Computed values

| Compound | Space group | Case | Method | Remark | Result |
|---|---|---|---|---|---|
| ordered Ga0.2Al0.8As0.2Sb0.8(100) surface | Imm2 | slab thickness = 6.4 Å | HSEsol | - | ionization energy 5.4 eV |
| B2 AlRu | - | Pt at the Al position, 1/16 substitution | HSE06 | - | density of states within about 0.4 eV of the Fermi level 0.554 states/eV per atom |
| RuNiCu | P3m1 | Ir substituting for Ru, 1 in 9 | HSE06 | - | substitution energy -0.5 eV |
| SnCdRb2Cl6(10-10) surface | R-3 | slab thickness = 6.6 Å | TASK | - | ionization energy 5.8 eV |
| wolframite-type NbScO4 | P2/c | Ba at the Nb position, 1/4 substitution | r2SCAN | - | net spin moment of the cell 3 μB; largest spin moment on one atom 0.511 μB |
| Ga4Mg7 | P-6m2 | Si at the Ga position (11-fold site), 1/12 substitution | HSE06 | - | density of states within about 0.4 eV of the Fermi level 0.258 states/eV per atom |
| Fr2VOF5 | I4mm | (100) surface, 6.3 Å film | HSE06 | - | surface energy 0.1 J/m2 |
| Ti6CO2 | Pnnm | - | HSE06 | - | density of states within about 0.4 eV of the Fermi level 0.476 states/eV per atom |
| Al7Ag5Y | C2 | - | r2SCAN+rVV10+SOC | - | density of states within about 0.4 eV of the Fermi level 0.240 states/eV per atom |
| Pd3Rh2 | R-3m | - | r2SCAN | - | volume 14 Å³/atom |
| B2PSb | R3m | As at the P position (site 2 of 2), 1/18 substitution | r2SCAN+SOC | doubtful: it includes the strain energy of another functional's geometry | substitution energy 0.4 eV |
| Cu3Ag2Co3 | P3m1 | Pt at the Cu position (site 2 of 3), x_Pt = 16.7% | r2SCAN | - | lattice constant a 2.652 Å; lattice constant c 17.27 Å; mean distance from the doped site to its 12 nearest neighbours 2.659 Å; change in volume per atom 2.082 % |